Q: What does LC-ωPBE-D3(BJ)/SMD//B3LYP-D4 give for the aqueous cleavage of the Si-Ge bond of Si(OH)2-Ge on an edge of a ten-atom cage cut from silicon and capped with H, as on a (100) face, with Si elsewhere (a cluster model of SiGe) by HF2⁻ (3 further explicit waters, etchant at 1 mol/L, associative path) (remark: this method missed its lab check; the change with temperature is unreliable; ωB97M-V's barriers for Ge and SiGe are far above those from measured etch rates)?
A: The log10 of the Eyring rate per bond in s⁻¹ (80 °C, 1 mol/L of etchant) is 3.5.

Task: estimate the PBE0-D3(BJ)/SMD//B3LYP-D4 result for Si–N hydrolysis at SiF2-NH in cyclic SiF2NH(SiH2NH)2 (silicon nitride cluster model, aq, H3PO4-assisted) (3 further explicit waters, etchant at 1 mol/L, associative path) (remark: this method missed its lab check; the change with temperature is unreliable; ωB97M-V's Si-N barriers are far below those from measured etch rates).
Answer: log10 of the Eyring rate per bond in s⁻¹ (80 °C, 1 mol/L of etchant) 2.2 and log10 of the Eyring rate per bond in s⁻¹ (160 °C, 1 mol/L of etchant) 3.9

Q: What does LC-ωPBE-D3(BJ)/SMD//B3LYP-D4 give for the aqueous cleavage of the In-O bond of In(OH)2(H2O)-OSn(OH)3 (a cluster model of an oxide of In, Ga, Zn or Sn, such as IGZO or ITO) by HF with H3O⁺ (3 further explicit waters, etchant at 1 mol/L, its parts already together, a path on which the metal first binds the new group) (remark: this method missed its lab check; the change with temperature is unreliable; the metal has fewer neighbors than in many solids, so may react far more easily than its film; the metal may hold too few waters; ωB97M-V's barriers on metals are below measured ones; forms with a further bridge, which can be much lower, were left out)?
A: The log10 of the Eyring rate per bond in s⁻¹ (80 °C, 1 mol/L of preassociated etchant) is 5.8.

Q: What does ωB97M-V/C-PCM//B3LYP-D4 give for aqueous Si–N bond cleavage in Si(NH2)3-NH2 (Si3N4 cluster model) by H2O with the assistance of HF (3 further explicit waters, etchant at 1 mol/L, associative path) (remark: this method missed its lab check; the change with temperature is unreliable; another of the molecules may react from a side branch more easily; ωB97M-V's Si-N barriers are far below those from measured etch rates)?
A: The log10 of the Eyring rate per bond in s⁻¹ (80 °C, 1 mol/L of etchant) is 6.2.

Task: estimate the r²SCAN-D4/SMD//B3LYP-D4 result for the aqueous oxidation of the Si-As bond of SiH2(OH)-AsH2 (a cluster model of arsenic-doped silicon) by H2O2 with HF (3 further explicit waters, etchant at 1 mol/L, its parts already together, multistep oxidation) (remark: this method missed its lab check; the change with temperature is unreliable).
Answer: log10 of the Eyring rate per bond in s⁻¹ (80 °C, 1 mol/L of preassociated etchant) 4.3

Q: What does LC-ωPBE-D3(BJ)/SMD//B3LYP-D4 give for the H3O⁺-assisted cleavage of the Si–N bond of Si(OH)3-NHSi(NH2)3 (a Si3N4 model cluster) by HF in water (3 further explicit waters, etchant at 1 mol/L, its parts already together, associative path) (remark: this method missed its lab check; the change with temperature is unreliable; ωB97M-V's Si-N barriers are far below those from measured etch rates)?
A: The log10 of the Eyring rate per bond in s⁻¹ (80 °C, 1 mol/L of preassociated etchant) is 7.2.

Q: What does DLPNO-CCSD(T)/CBS//B3LYP-D4 plus ωB97M-V/SMD solvation give for the aqueous cleavage of the Si-H bond of SiH(GeH3)(OH)-H (a cluster model of SiGe) by water (3 further explicit waters, in pure water, associative path) (remark: this method missed its lab check; the change with temperature is unreliable)?
A: The log10 of the Eyring rate per bond in s⁻¹ (80 °C, in pure water) is -5.8 and the log10 of the Eyring rate per bond in s⁻¹ (160 °C, in pure water) is -3.9.

Task: estimate the LC-ωPBE-D3(BJ)/SMD//B3LYP-D4 result for the aqueous oxidation of the Al-N bond of AlCl2(H2O)-NH2 (a cluster model of AlN) by H2O2 (3 further explicit waters, etchant at 1 mol/L, multistep oxidation) (remark: this method missed its lab check; the change with temperature is unreliable; B3LYP-D4 and ωB97M-V disagree, so the saddle may be misplaced; the metal has fewer neighbors than in many solids, so may react far more easily than its film; the metal may hold too few waters; ωB97M-V's barriers on metals are below measured ones).
Answer: log10 of the Eyring rate per bond in s⁻¹ (80 °C, 1 mol/L of etchant) -16.4

Task: estimate the ωB97M-V/C-PCM//B3LYP-D4 result for the aqueous cleavage of the Hf-O bond of Hf(OH)3-OTi(OH)3 (a cluster model of doped or mixed HfO2) by F⁻ (3 further explicit waters, etchant at 1 mol/L, a path on which the metal first binds the new group) (remark: this method missed its lab check; the change with temperature is unreliable; the metal has fewer neighbors than in many solids, so may react far more easily than its film; the metal may hold too few waters; ωB97M-V's barriers on metals are below measured ones; forms with a further bridge, which can be much lower, were left out).
Answer: log10 of the Eyring rate per bond in s⁻¹ (80 °C, 1 mol/L of etchant) 3.0

Q: What does DLPNO-CCSD(T)/CBS//B3LYP-D4 plus ωB97M-V/SMD solvation give for the aqueous cleavage of the Ge-Si bond of Ge(SiH3)(OH)2-SiH3 (a cluster model of SiGe) by OH⁻ (no further explicit waters, etchant at 1 mol/L, associative path) (remark: this method missed its lab check; the change with temperature is unreliable; with so few waters the barrier may be far off; ωB97M-V's barriers for Ge and SiGe are far above those from measured etch rates)?
A: The log10 of the Eyring rate per bond in s⁻¹ (80 °C, 1 mol/L of etchant) is 3.8.

Q: What does DLPNO-CCSD(T)/CBS//B3LYP-D4 plus ωB97M-V/SMD solvation give for rupture of the Si–O linkage of Si(OSiH3)(OH)2-OH (a molecular model of SiO2) in water on attack by HO2⁻ (whose O–O linkage stays intact) (3 further explicit waters, etchant at 1 mol/L, associative path) (remark: this method missed its lab check; the change with temperature is unreliable)?
A: The log10 of the Eyring rate per bond in s⁻¹ (80 °C, 1 mol/L of etchant) is 1.3.

Task: estimate the ωB97M-V/C-PCM//B3LYP-D4 result for the Ge-O bond-breaking step for Ge (cluster model Ge(GeH3)3-OH) reacting with H3PO4 in water (3 further explicit waters, etchant at 1 mol/L, associative path) (remark: this method missed its lab check; rough, as its top isn't a saddle).
Answer: log10 of the Eyring rate per bond in s⁻¹ (25 °C, 1 mol/L of etchant) 1.3

Task: estimate the PBE0-D3(BJ)/SMD//B3LYP-D4 result for HF2⁻ attack on an InF2(H2O)-NHIn(OH)2(H2O) cluster representing InN with In–N bond rupture in aqueous medium (3 further explicit waters, etchant at 1 mol/L, a path on which the metal first binds the new group) (remark: this method missed its lab check; the change with temperature is unreliable; the metal has fewer neighbors than in many solids, so may react far more easily than its film; the metal may hold too few waters; ωB97M-V's barriers on metals are below measured ones; forms with a further bridge, which can be much lower, were left out).
Answer: log10 of the Eyring rate per bond in s⁻¹ (80 °C, 1 mol/L of etchant) 2.8

Task: estimate the r²SCAN-D4/SMD//B3LYP-D4 result for H3PO4-assisted water attack on Si(SiH3)3–Br (molecular model of halogen-etched silicon) with Si–Br bond rupture in aqueous solution (3 further explicit waters, etchant at 1 mol/L, associative path) (remark: this method missed its lab check; the change with temperature is unreliable; another of the molecules may react from a side branch more easily; rough, as its top isn't a saddle).
Answer: log10 of the Eyring rate per bond in s⁻¹ (80 °C, 1 mol/L of etchant) 5.8 and log10 of the Eyring rate per bond in s⁻¹ (160 °C, 1 mol/L of etchant) 5.3

Task: estimate the ωB97M-V/C-PCM//B3LYP-D4 result for the aqueous oxidation of the Ge-Si bond of GeH3-SiH3 (a cluster model of SiGe) by ClO⁻ (3 further explicit waters, etchant at 1 mol/L, one-step oxidation) (remark: this method missed its lab check; the change with temperature is unreliable; only the oxidant's O transfer was searched, and its Cl transfer may be much faster; ωB97M-V's barriers for Ge and SiGe are far above those from measured etch rates).
Answer: log10 of the Eyring rate per bond in s⁻¹ (80 °C, 1 mol/L of etchant) 2.7

Q: What does r²SCAN-D4/SMD//B3LYP-D4 give for the cleavage of the Si–O bond in the Hf silicate model cluster SiF3-OHf(OH)3 by aqueous OH⁻ (3 further explicit waters, etchant at 1 mol/L, associative path) (remark: this method missed its lab check; the change with temperature is unreliable; the metal has fewer neighbors than in many solids, so may react far more easily than its film; the metal may hold too few waters; forms with a further bridge, which can be much lower, were left out)?
A: The log10 of the Eyring rate per bond in s⁻¹ (80 °C, 1 mol/L of etchant) is 6.4.